| Formula | Symmetry | System | Method | Result |
|---|---|---|---|---|
| rhombohedral Ti3Pd4 | No. 148 | - | r2SCAN | lattice parameter a 11.82 Å; c 5.392 Å |
| orthorhombic BaTeI(010) slab | No. 71 | thickness t = 6.5 Å | HSE06 | ⟨d_NN⟩ 3.220 Å; extent of the slab's atomic coordinates along the surface normal 5.494 Å; minimum nearest-neighbour distance 2.767 Å |